At the BLYP+D3(BJ) level, Mg5ZnO6 in Amm2 shows an E_form of -2.9 eV atom⁻¹.

At the DFT-PBEsol level, orthorhombic LiInS₂ (lithium thioindate) in Pmn2₁ shows an E_form of -0.9 eV atom⁻¹.